DFT results

ion-pair production in the gas phase (e + BiCl2 → BiCl⁺ + Cl⁻ + e); CCSD(T)//ωB97X-D3(BJ) (remark: not checked against measurements); thermochemical threshold energy at 0 K 7.30 eV
the gas-phase dissociative ionization e⁻ + SiF2(OtBu) → SiF2⁺ + OtBu + 2 e⁻; r2SCAN-D4//ωB97X-D3(BJ) (remark: not checked against measurements); thermochemical threshold energy at 0 K 13.54 eV
dissociative electron attachment to gas-phase RuF(CO)2 yielding Ru(CO)2⁻ + F; ωB97M-V//ωB97X-D3(BJ) (remark: not checked against measurements); thermochemical threshold energy at 0 K 3.68 eV
gas-phase electron–MoO2 collision process yielding the MoO⁺ fragment ion, a neutral O atom and 2 free electrons; r2SCAN-D4//ωB97X-D3(BJ) (remark: not checked against measurements; a ground state's spin is unsure); thermochemical threshold energy at 0 K 14.23 eV
gas-phase dipolar dissociation e⁻ + Ru(C2H4)(CO)4 → Ru(C2H4)(CO)3⁻ + CO⁺ + e⁻; r2SCAN-D4//ωB97X-D3(BJ) (remark: not checked against measurements); thermochemical threshold energy at 0 K 13.58 eV
gas-phase dissociative electron attachment e⁻ + Ge(allyl)Me3 → GeMe3⁻ + allyl; r2SCAN-D4//ωB97X-D3(BJ) (remark: not checked against measurements); thermochemical threshold energy at 0 K 1.34 eV
gas-phase ion-pair formation e⁻ + ZnEt(OEt) → ZnEt⁺ + OEt⁻ + e⁻; PBE0-D3(BJ)//ωB97X-D3(BJ) (remark: not checked against measurements); thermochemical threshold energy at 0 K 8.97 eV
ion-pair production in the gas phase (e + CoF2(OH) → CoF(OH)⁺ + F⁻ + e); r2SCAN-D4//ωB97X-D3(BJ) (remark: not checked against measurements); thermochemical threshold energy at 0 K 10.05 eV